When Al5Pd2 [P6_3/mmc, no. 194] is calculated with DFT-r2SCAN, the mean atomic volume is 16 A^3/atom.
We ran DFT-r2SCAN on InTeTm2 [R-3m, no. 166] (elements: metals) and found that its minimum swap energy ΔE_swap over pairs of unlike atoms is 0.67 eV.
When Ca2Si5N8 [Cc] is calculated with r2SCAN+rVV10, the density is 3.08 g/cm3, the formation energy with respect to competing phases is -32 meV atom⁻¹ and the cohesive energy of the solid is 5.92 eV per atom.
When GaSbSr4 [Pnma, no. 62] (pair: Ga Sb) is calculated with PET-MAD, in a cluster expansion on structures that the potential relaxed and DFT didn't (remark: or higher), the complete disordering temperature (MLIP-based cluster expansion) is 4000 K.
When the (312) surface of TaNb6In [Pm-3] is calculated with DFT-r2SCAN, the surface formation energy is 2.5 J/m^2.
When B2O5SrZn [C2, no. 5] is calculated with DFT-HSE06, the computed energy gap is 5.6 eV.
When spinel CdLu2Se4 is calculated with r2SCAN+rVV10, the density is 6.80 g/cm3, the formation energy with respect to competing phases is -5 meV atom⁻¹ and the cohesive energy of the solid is 4.75 eV per atom. Experiment gives it a density of 6.7 g/cm³ (spinel).
When ZrVO4 [P2/c] is calculated with DFT-HSE06, the mean atomic volume is 10 A^3/atom.
We ran DFT-r2SCAN on Pd4Se [P-42_1c, no. 114] and found that its elongation of the Wulff polyhedron is 1, its equilibrium morphology flatness is 1.06, its Wulff area ratio A_{hkl}/A_total for the dominant form is 22 %, its Wulff-shape surface energy Σγ_hkl A_hkl/ΣA_hkl is 1.157 J/m^2, its 5 nm particle formation energy is -0.033 eV per atom and its Wulff shape sphericity Ψ is 0.98.
We ran r2SCAN, averaged at 300 K, over all directions on NaO3Pa [Pm-3m, no. 221] and found that its direction-averaged hole mass is 0.73 m_e.
When Li3Mg5PbBi3 [R3m] is calculated with DFT-r2SCAN, the formation energy is -0.4 eV per atom.
We ran DFT-r2SCAN on Ba2MgO6Se(111) surface [Fm-3m, no. 225] and found that its surface formation energy is 1.1 J/m^2.
We ran r2SCAN+rVV10 on BiIn4Te2(312) surface [I4_1/amd, no. 141] and found that its surface formation energy is 0.4 J/m^2.
We ran DFT-r2SCAN on the (110) surface of MnCo3Ga4 [P4/mmm] (slab: large) and found that its energy of fluorine adsorption with the regularized-restored SCAN (r²SCAN) functional is -0.447 eV.
When GaGeMg2Rh4 [P4/mmm, no. 123] is calculated with DFT-r2SCAN, the density is 9.04 g/cm3, the formation energy with respect to competing phases is -15 meV atom⁻¹, the cohesive energy of the solid is 4.70 eV per atom and the density of states at the Fermi energy is 0.19 per eV per atom.
When the (101) surface of WMoB [Fmmm] is calculated with DFT-r2SCAN, the WF is 4.0 eV.
We ran DFT-r2SCAN on Cd2MgS5Zn2 [I-4m2, no. 119] and found that its mean atomic volume is 22 A^3/atom.
When Al7Cu8GaO16 [R-3m, no. 166] is calculated with B3LYP, the density is 5.13 g/cm3 and the formation energy with respect to competing phases is 4 meV atom⁻¹.
When Al15O32Sn8W [P1, no. 1] is calculated with DFT-r2SCAN, the density is 4.23 g/cm3, the formation energy with respect to competing phases is 148 meV atom⁻¹ and the cohesive energy of the solid is 5.75 eV per atom.
When the (0001) surface of LaRh3PtB [P6/mmm] is calculated with RPBE, the non-dissociative O2 adsorption energy with the RPBE functional is -1.97 eV.
We ran r2SCAN+rVV10 on CdSe5Zn4 [R3m, no. 160] and found that its formation energy is -0.8 eV per atom.
When InNbRh2 [I4/mmm, no. 139] is calculated with r2SCAN+rVV10, the incompressibility is 218 GPa.
We ran DFT-r2SCAN on β-MgAgSb [P4/nmm] and found that its formation energy is -0.2 eV per atom.
When pseudowollastonite-type GeO3Sr [C2/c, no. 15] is calculated with an estimate of Ce³⁺'s light (r2SCAN+U ΔSCF and a learned potential's force constants, scaled to measurement), the estimated Eem (Ce³⁺, 5d→4f) is 3.30 eV.
We ran r2SCAN+rVV10 on AgCuIn2S4 [I-4, no. 82] and found that its net magnetic moment μ is 0.0 μB/atom.
When Al27As17Cu9NSe18 [Pmm2, no. 25] is calculated with HSEsol, the computed energy gap including spin-orbit interaction is 1.58 eV, the density is 4.32 g/cm3 and the formation energy with respect to competing phases is 35 meV atom⁻¹.
When ClLa4Sb3 [I4/mmm, no. 139] is calculated with r2SCAN+rVV10 (remark: 98% if the elements aren't told apart), the Wulff area ratio A_{hkl}/A_total for the dominant form is 68 %.
When DyGe2Ni(001) surface [Cmcm, no. 63] (slab: large) is calculated with DFT-r2SCAN, the energy of sulfur adsorption with the regularized-restored SCAN (r²SCAN) functional is -1.75 eV.
When interstitial Ga in Ba2Bi2O5 [P21/c] is calculated with r2SCAN, against HSE06's band edges, the deepest defect level measured from the nearest band edge is 1.26 eV.
When La17MnO36Sn6 [P1, no. 1] is calculated with HSEsol, the computed energy gap is 1.4 eV.
When Y4MgN3 [P63/mmc] is calculated with DFT-r2SCAN, the incompressibility is 96 GPa.
When CaN4Ta2 [Cmcm, no. 63] is calculated with r2SCAN, harmonic, the min ω_opt(Γ) (r2SCAN, < 0 if imaginary) is -131 cm-1, the highest optical phonon frequency at the Gamma point calculated with r2SCAN without LO/TO splitting is 882 cm-1, the r2SCAN frequency of the softest cell-doubling mode (imaginary shown as negative) is -94 cm-1, the r²SCAN minimum phonon frequency (negative if imaginary, otherwise set to 0) is -131 cm-1 and the upper limit of the r2SCAN phonon spectrum is 892 cm-1.